Calculated properties

monoclinic K2PuCl6 [C2/m], point defect S(Cl) (2-fold site), substitution level 1/24 by LDA+U (remark: doubtful) => net spin magnetic moment per cell 15 Bohr magnetons, largest on-site spin moment 3.995 Bohr magnetons
chalcopyrite MgSiAs2 [I-42d], Sn substituting for As, 5% Sn by WC => net spin magnetic moment per cell 1 Bohr magnetons, largest on-site spin moment 0.420 Bohr magnetons
cubic K2NaIrH6 [Fm-3m], point defect Ti(Ir), substitution level 1/4 by GGA-PBEsol => net spin magnetic moment per cell 1 Bohr magnetons, largest on-site spin moment 0.616 Bohr magnetons
orthorhombic rubidium pentafluoroantimonate [Cmcm], point defect Pb(Sb), substitution level 1/4 by r2SCAN+rVV10 => net spin magnetic moment per cell 1 Bohr magnetons, largest on-site spin moment 0.160 Bohr magnetons
CaMnCl4, point defect Cr(Mn) in a sheet, substitution level 1/6 by GGA-PBEsol => net spin magnetic moment per cell 29 Bohr magnetons, largest on-site spin moment 4.463 Bohr magnetons
orthorhombic yttrium orthoaluminate [Pnma], point defect H(O) (5-fold site), 4.17% H substitution by r2SCAN meta-GGA => net spin magnetic moment per cell 1 Bohr magnetons, largest on-site spin moment 0.116 Bohr magnetons
cubic Zn4P6N12O [I-43m], point defect Ge(P), substitution level 1/12 by GGA-PBEsol => net spin magnetic moment per cell 1 Bohr magnetons, largest on-site spin moment 0.070 Bohr magnetons
CrAs2 [Pnn2], neutral Cu interstitial, 36-atom cell by GGA-PBEsol (remark: doubtful: the moment doesn't fit the electron count, so bands are partly filled on this k-mesh) => net spin magnetic moment per cell 0.589 Bohr magnetons, largest on-site spin moment 2.072 Bohr magnetons
triclinic Fe3Al2Si3 [P-1], point defect Mo(Al) (13-fold site), substitution level 1/8 by LMBJ (remark: doubtful) => net spin magnetic moment per cell 1.001 Bohr magnetons, largest on-site spin moment 0.556 Bohr magnetons
RbZn2BO3Cl2 [R32], Hg substituting for B, 1 in 4 by GGA-PBEsol => net spin magnetic moment per cell 1 Bohr magnetons, largest on-site spin moment 0.398 Bohr magnetons
LiZnCl3, point defect v(Li)⁰ in a sheet, 40-atom host supercell by r2SCAN meta-GGA => net spin magnetic moment per cell 1 Bohr magnetons, largest on-site spin moment 0.186 Bohr magnetons
trigonal Mo4S7Te [P3m1], point defect Fe(Mo) (site 4 of 4), substitution level 1/12 by r2SCAN+rVV10 => net spin magnetic moment per cell 2.001 Bohr magnetons, largest on-site spin moment 2.567 Bohr magnetons
Ga3AlP2As2 [Pm], neutral Ga vacancy (site 1 of 3), 32-atom cell by HSE06 hybrid DFT (remark: doubtful) => net spin magnetic moment per cell 1 Bohr magnetons
monoclinic La2HfO5 [C2/c], point defect Cl(O) (site 1 of 3), 10% Cl substitution by r2SCAN meta-GGA => net spin magnetic moment per cell 1 Bohr magnetons, largest on-site spin moment 0.077 Bohr magnetons
tetragonal ScAl4N5 [I-4m2], point defect v(Sc)⁰, 50-atom host supercell by GGA-PBEsol => net spin magnetic moment per cell 3 Bohr magnetons, largest on-site spin moment 0.476 Bohr magnetons
Ba6Ni5O15 [R32], Se substituting for Ni (site 2 of 3), 1 in 5 by r2SCAN+rVV10 => net spin magnetic moment per cell 4 Bohr magnetons, largest on-site spin moment 1.599 Bohr magnetons
natisite-type Na2TiGeO5, point defect H(i)⁰, 36-atom host supercell by r2SCAN+D3(BJ) => net spin magnetic moment per cell 1 Bohr magnetons, largest on-site spin moment 0.645 Bohr magnetons
triclinic Cr9Li2Si16 [P1], widely separated impurity pair by GAM (remark: doubtful: the moment doesn't fit the electron count, so bands are partly filled on this k-mesh) => net spin magnetic moment per cell 5.853 Bohr magnetons, largest on-site spin moment 0.831 Bohr magnetons
HfSnS3Se [P3m1], Sb substituting for S (site 4 of 6), 1 in 18 by r2SCAN meta-GGA (remark: doubtful: the moment doesn't fit the electron count, so bands are partly filled on this k-mesh) => net spin magnetic moment per cell 0.750 Bohr magnetons, largest on-site spin moment 0.215 Bohr magnetons
tetragonal CsMg2Zn2As3 [P-4m2], point defect v(As)⁰ (4-fold site), 32-atom host supercell by DFT-LDA (remark: doubtful) => net spin magnetic moment per cell 0.332 Bohr magnetons, largest on-site spin moment 0.086 Bohr magnetons
rhombohedral Al6BP7 [R3m], point defect P(i)⁰, 42-atom host supercell by HSE06 hybrid DFT (remark: doubtful) => net spin magnetic moment per cell 0.500 Bohr magnetons, largest on-site spin moment 0.115 Bohr magnetons
triclinic cobalt pyroborate [P-1], point defect F(O) (site 5 of 5), substitution level 1/20 by TASK => net spin magnetic moment per cell 23 Bohr magnetons, largest on-site spin moment 2.738 Bohr magnetons
beta-magnesium molybdate, point defect Zn(Mo) (site 2 of 2), substitution level 1/4 by r2SCAN meta-GGA (remark: doubtful: the cell isn't fully relaxed) => net spin magnetic moment per cell 4 Bohr magnetons, largest on-site spin moment 1.094 Bohr magnetons
CdIn2O4 [I41/amd], Gd substituting for In, 1 in 8 by LDA+U => net spin magnetic moment per cell 7 Bohr magnetons, largest on-site spin moment 6.853 Bohr magnetons
monoclinic KBiO2 [C2/c], point defect Pb(Bi), substitution level 1/8 by r2SCAN meta-GGA => net spin magnetic moment per cell 1 Bohr magnetons, largest on-site spin moment 0.174 Bohr magnetons
Bi2Si3O9 [P63/m], Sr substituting for Bi, 1 in 4 by r2SCAN+D3(BJ) => net spin magnetic moment per cell 1 Bohr magnetons, largest on-site spin moment 0.166 Bohr magnetons
monoclinic Li5ReO6 [C2/m], point defect Ni(Li) (site 1 of 3), substitution level 1/20 by r2SCAN meta-GGA => net spin magnetic moment per cell 1 Bohr magnetons, largest on-site spin moment 1.620 Bohr magnetons
Ta2VO6 [C2/m], S substituting for O (next to 1 Ta), 1 in 24 by GGA-PBEsol => net spin magnetic moment per cell 12 Bohr magnetons, largest on-site spin moment 2.211 Bohr magnetons
HfSnPtS6, point defect Bi(Pt) in a sheet, substitution level 1/4 by DFT-LDA (remark: doubtful: the moment doesn't fit the electron count, so bands are partly filled on this k-mesh) => net spin magnetic moment per cell 0.500 Bohr magnetons, largest on-site spin moment 0.044 Bohr magnetons
In3AlAs4 [Pm], Cd substituting for Al (site 1 of 2), 1 in 4 by r2SCAN meta-GGA (remark: doubtful) => net spin magnetic moment per cell 0.250 Bohr magnetons, largest on-site spin moment 0.057 Bohr magnetons
monoclinic MgZn7O8 [C2], point defect v(Zn)⁰ (site 3 of 4), 32-atom host supercell by GGA-PBEsol (remark: doubtful: the moment doesn't fit the electron count, so bands are partly filled on this k-mesh) => net spin magnetic moment per cell 1.658 Bohr magnetons, largest on-site spin moment 0.235 Bohr magnetons
cubic TiCoNiZn [F-43m], point defect Ir(Co), substitution level 1/8 by r2SCAN meta-GGA (remark: doubtful) => net spin magnetic moment per cell 8.196 Bohr magnetons, largest on-site spin moment 1.398 Bohr magnetons